Calculations on Zr2Mo2CN3 [Cmmm] with r²SCAN yield a DOS within ~0.2 eV of E_F of 0.496 states/eV per atom.

With HSEsol+SOC, we obtain for Zn3CdSTe3 [Cm, monoclinic] an electron effective mass m* of 0.13 m_0.

Calculations on Sn4S3Te [C2/m] with PET-OMAD-S (machine-learned potential) yield a bulk modulus K of 53 GPa.

With HSE06, we obtain for RuZn2Ga [P6_3/mmc, hexagonal] a formation energy per atom of -0.17 eV atom⁻¹.